First-principles data

According to DFT (r2SCAN), V2Ga5 on SiGe(110) has an interfacial energy of 0.88 J m⁻². According to DFT (r2SCAN), Zr2Pd in contact with InAlAs2(110) has an interfacial energy of -0.08 J m⁻². According to DFT (r2SCAN), YB2 in contact with 3C-SiC(100) has an interfacial energy of 2.01 J m⁻². According to DFT (r2SCAN), NbS in contact with ZnO(000-1) has an interfacial energy of -0.01 J m⁻². At the DFT (r2SCAN) level, PdH in contact with GaN(000-1) shows an interfacial energy of 0.44 J m⁻². According to DFT (r2SCAN), ZrRu on SiGe(110) has an interfacial energy of 0.75 J m⁻². According to DFT (r2SCAN), V3Si on H-terminated diamond(111) has an interfacial energy of 1.43 J m⁻². At the DFT (r2SCAN) level, ErSb in contact with Ga2AsP(001) shows an interfacial energy of 0.45 J m⁻². According to DFT (r2SCAN), TaNi2Ga on 6H-SiC(0001) has an interfacial energy of 1.61 J m⁻². At the DFT (r2SCAN) level, Er3Si5 on Si(001), with segregated As shows an interfacial energy of 0.75 J m⁻². At the DFT (r2SCAN) level, Pd2B in contact with β-Ga2O3(001) shows an interfacial energy of 1.04 J m⁻². According to DFT (r2SCAN), TaCo2 in contact with diamond(100) has an interfacial energy of 2.85 J m⁻². At the DFT (r2SCAN) level, Mo3Ge in contact with 3C-SiC(100) shows an interfacial energy of 2.45 J m⁻². According to DFT (r2SCAN), Mo2S3 in contact with SiGe(110) has an interfacial energy of 0.66 J m⁻². At the DFT (r2SCAN) level, Mo3Si in contact with Si(100), with interfacial Ge shows an interfacial energy of 1.38 J m⁻². According to DFT (r2SCAN), TiRe in contact with GaSb(110) has an interfacial energy of 0.35 J m⁻². According to DFT (r2SCAN), YH2 on AlN(000-1) has an interfacial energy of 1.39 J m⁻². According to DFT (r2SCAN), TiCu in contact with O-terminated diamond(110) has an interfacial energy of -4.57 J m⁻². According to DFT (r2SCAN), Zr3Ga2 on AlP(110) has an interfacial energy of 0.00 J m⁻². At the DFT (r2SCAN) level, V3Si on SiGe(001) shows an interfacial energy of 1.06 J m⁻². According to DFT (r2SCAN), NiSi in contact with Si(100), with interfacial Au has an interfacial energy of 1.32 J m⁻². At the DFT (r2SCAN) level, Sc3RuC4 in contact with Cd2SeTe(110) shows an interfacial energy of -0.10 J m⁻². According to DFT (r2SCAN), Mg5Ga2 on Si(110) has an interfacial energy of 0.68 J m⁻². According to DFT (r2SCAN), Sb in contact with CdSe(000-1) has an interfacial energy of 0.33 J m⁻². At the DFT (r2SCAN) level, Bi on ZnS(001) shows an interfacial energy of 0.86 J m⁻². At the DFT (r2SCAN) level, CoSi2 on Si(110), with segregated H shows an interfacial energy of 1.05 J m⁻². According to DFT (r2SCAN), Ni2P in contact with diamond(111) has an interfacial energy of 2.55 J m⁻². According to DFT (r2SCAN), ScB12 in contact with Si(100) has an interfacial energy of 1.73 J m⁻². At the DFT (r2SCAN) level, LaB6 in contact with β-Ga2O3(100) shows an interfacial energy of -1.71 J m⁻². At the DFT (r2SCAN) level, ZrBi on AlN(10-10) shows an interfacial energy of 1.75 J m⁻². According to DFT (r2SCAN), Nb3Ge on c-BN(001) has an interfacial energy of 3.14 J m⁻². At the DFT (r2SCAN) level, TiC in contact with AlGaN2(0001) shows an interfacial energy of -0.12 J m⁻².